{"formula": "orthorhombic MgZrPd2", "sg": "Cmmm", "case": "(100) in-plane biaxial strain of +1.5%", "xc": "r²SCAN", "N(E) within ~0.2 eV of EF [states/eV per atom]": 0.630, "strain energy [meV atom⁻¹]": 3.366, "mean in-plane normal stress in the tension-positive convention [GPa]": 1.918}
{"formula": "hexagonal MoSe2", "sg": "P-6m2", "case": "external pressure of 2 GPa", "lab value": "MoSe2 (P63/mmc) at ambient pressure: refractive index = 4.22", "xc": "r²SCAN+rVV10", "strong-absorption onset (α = 10 μm⁻¹) [eV]": 1.785, "reflectance (589 nm) [%]": 43.72, "n at 589 nm": 4.752, "extinction coefficient at 589 nm": 0.830, "n at 193 nm": 1.445, "extinction coefficient at 193 nm": 2.325}